Computed values

polar Pca2₁ Hf0.5Zr0.5O2 containing Sr on 6.25% of cation sites together with compensating O-site vacancies on 3.12% of O sites, zero stress, one Hf15Zr15Sr2O62 SQS supercell, best unconstrained minimum-energy path found for switching 32 f.u. by r²SCAN+rVV10 (remark: not checked against measurements) → ferroelectric switching energy barrier 22.6 meV per formula unit
freestanding HfO2 membrane with (101) faces and 8 cation layers, derived from the polar oIII polymorph (Pca2_1), 36 Å² surface cell with 1 N on the positive face and 1 F on the negative, each in place of one O, polar along [001] by r²SCAN+rVV10 (remark: not checked against measurements) → surface energy per unit area (mean of both faces, relative to the crystal and free HF and NH3 and H2O at 0 K) 2.3 J m-2, energy relative to the bulk monoclinic (P21/c) phase and free HF and NH3 and H2O at 0 K 690.4 meV per cation, relative energy of the parent bulk polymorph, referenced to bulk monoclinic P21/c 44.8 meV per cation, energy change from the bare film (per pair of charges put on the faces, taking up HF and NH3 and giving off H2O, negative if favorable) -0.436 eV, vacuum level of the positively polarized surface relative to the negatively polarized surface -0.73 eV, ionisation potential shift relative to the clean slab (measured from the bulk valence band maximum, averaged over the two faces) 0.45 eV
Cl⁻ production by DEA to gas-phase LaHCl2 with LaHCl as the neutral fragment by B2GP-PLYP-D3(BJ)//ωB97X-D3(BJ) (remark: not checked against measurements) → 0 K thermochemical threshold energy 1.78 eV
α-cristobalite SiO2(101) surface with a single-silanol density of 4.9 nm⁻², reaction O-H* + MoO2Cl2 → O-MoO2Cl* + HCl at a full inhibitor layer of (dimethylamino)trimethylsilane (bound by SiMe3(NMe2) + H* → SiC3H9* + C2H7N; 2.5 per nm²), less one molecule per cell,, A = 1.63 nm², P = 10 Pa by transition-state theory on r²SCAN+rVV10 (remark: not checked against measurements; with estimated vibrations) → Arrhenius activation energy at 400 °C, relative to the adsorbed state 0.84 eV, log10 of the pre-exponential factor for the reaction from the adsorbed state in s⁻¹ at 400 °C 13.2, log10 of the rate constant from the adsorbed state in s⁻¹ at 400 °C 6.9, base-10 logarithm of the reverse rate coefficient in s⁻¹ at 400 °C 10.4, log10 of the probability of reaction per gas-surface collision at 400 °C -5.5
otherwise adsorbate-free GaP(001) in the 2×4 mixed-dimer structure, reaction H* + H* → H2(g) (recombinative desorption) at the two atoms of one dimer (Ga-H and P-H), 2.36 nm² supercell by RPBE//r²SCAN+rVV10 (remark: not checked against measurements; the surface rearranged as it relaxed) → reaction energy to the separated products 0.28 eV, ΔE_rxn (adsorbed products, before desorption) 0.32 eV, E_des of the gaseous product -0.04 eV
TaN [P-6m2], dissolved Si, rich limits set by the pure elements or spontaneous vacancies, ignoring other compounds by PBEsol on r²SCAN geometries (remark: the same calculation in r2SCAN missed its lab check; this route is in doubt) → equilibrium activation energy for diffusion by the Ta vacancy mechanism, relative to its most stable site (Ta-rich limit) 6.80 eV, N-rich equilibrium activation enthalpy of diffusion via V_Ta, with its most stable site as the zero of energy 3.77 eV
AlN(10-10), with one NH2 on each top Al and one H on each top N, Al atom (in CH5AlN; bonded to N and C, and to 2 N of the surface) of the adsorbed product of the step N-AlMe2* + NH3 → N-AlMe(NH2)* + CH4 (earlier: AlMe3 monomer binds at N-H and loses Me as CH4), coverage 1.08 per nm² by r²SCAN ΔSCF on r²SCAN+rVV10 geometries (remark: not checked against measurements; the product may have lower forms) → core-level shift (CLS) of Al 2p3/2 relative to aluminum coordinated to 3 C in the free AlMe3 molecule -2.00 eV, initial-state part of the Al 2p3/2 shift (relative to Al bonded to 3 C in gaseous AlMe3) -0.58 eV, final-state (screening) part of the Al 2p3/2 shift (relative to Al bonded to 3 C in gaseous AlMe3) -1.42 eV
Er-doped m-HfO2 (P21/c), 12.5 cat% Er, with 3.12% compensating O vacancies, stress-free, Hf28Er4O62 SQS supercell, one configuration by r²SCAN+rVV10 → unit-cell angle β 99.0 deg, volume per cation site 34.90 Å3
cubic Sc2O3 [Ia-3], C on O's site by HSE (remark: this charge state isn't settled) → shortest C–O separation, defect charge +4 1.30 angstrom, displacement of C from the lattice site in charge state +4 2.04 angstrom, shortest C–O separation, defect charge +3 1.40 angstrom, displacement of C from the lattice site in charge state +3 1.96 angstrom, shortest C–O separation, defect charge +2 1.34 angstrom, displacement of C from the lattice site in charge state +2 0.94 angstrom
bare (111)-oriented rhodium surface, N atom (bonded to 3 Rh of the surface) of reacted NF3 (split into N (on Rh) and 3 × F (on Rh)), at a coverage of 1.01/nm² by PBEsol ΔSCF on r²SCAN+rVV10 geometries (remark: not checked against measurements; other products may be lower) → ΔBE(N 1s) vs. N bonded to 3 F in gas-phase NF3, after adding the work function Φ of the adsorbate-free surface -11.20 eV
Hf0.5Zr0.5O2 in the orthorhombic Pbcn structure with 6.25% C substitution on the cation sublattice, stress-free, Hf15Zr15C2O64 SQS supercell, one configuration by r²SCAN+rVV10 → Bader charge of C (average) 2.36 e, Bader charge of Hf (average) 2.72 e, Bader charge of Zr (average) 2.69 e, Bader charge of O (average) -1.34 e
4H-carborundum [P6_3mc], Cr_Si, 4H polytype, charge 0, spin 1, on the quasi-cubic site of Si, about C3v symmetry by r²SCAN on HSE06 geometries → sum of C atomic spin populations -0.21 electrons, sum of Cr atomic spin populations 2.08 electrons, sum of Si atomic spin populations 0.13 electrons